PBEsol predicts that ScHf2N2 (space group Immm) has a magnetic moment of 0.00 μB/atom.
DD-RSH-CAM with spin-orbit coupling gives Sc₃BiS₆ (space group No. 11) a calculated excess of the least direct gap over the band gap by DD-RSH-CAM of 0.11 eV.
r2SCAN+rVV10 gives Sn₁₆In₃₁MnSe₁₆ (space group No. 3) a formation energy of -0.28 eV/atom.
r2SCAN+D4 predicts that Li₄F₃ (space group No. 166) has a shear modulus of 26 GPa and a Young's modulus of 68 GPa.
r2SCAN, against HSE06's band edges gives interstitial H (Hᵢ) in ZnBeSi₂P₄ (space group No. 82) a defect's donor level, below the conduction-band bottom of 0.60 eV, a defect's deepest level, from the nearer band edge of 0.60 eV, a defect's acceptor level, above the valence-band top of 1.37 eV and a formation energy of interstitial H⁺ at the valence-band top of 0.78 eV.
r2SCAN+rVV10 gives rock-salt NaF (space group Fm-3m) a calculated band gap of 7.29 eV. When it is measured, the band gap is 11.9 eV.
r2SCAN predicts that PdNiSi(11-21) surface (space group No. 189) (NM calculation) has a surface energy of 1.72 J/m2.
r2SCAN+rVV10 gives SrRb₂Br₄(001) surface (space group No. 55) a surface energy of 0.32 J/m2.
r2SCAN+rVV10 gives hexagonal tantalum diboride a magnetic moment of 0.00 μB/atom.
r2SCAN+rVV10 predicts that ThSiTe (space group No. 139) has a volume of 26.6 Å³/atom.
r2SCAN gives Zn₃CuPd(110) surface (space group No. 107) a work function of 4.73 eV.
r2SCAN+U predicts that Ti₂MnMgO₆(2-1-13) surface (space group No. 146) has an adsorption energy of H2O on a metal or metalloid ion of -1.58 eV, an adsorption energy of NH3 on a metal or metalloid ion of -1.50 eV and an adsorption energy of H2O on a metal or metalloid ion less that of NH3 of -0.08 eV.
r2SCAN predicts that the (121) surface of Ta3B4 (space group Immm) has a surface energy of 2.75 J/m2.
r2SCAN gives InPt₂Ca₃ (space group No. 227) a magnetic moment of 0.08 μB/atom.
r2SCAN+rVV10 gives Hf₄O (space group No. 64) a volume of 18.1 Å³/atom.
r2SCAN predicts that AlNi₂Sc₂ (space group No. 127) has a formation energy of -0.53 eV/atom.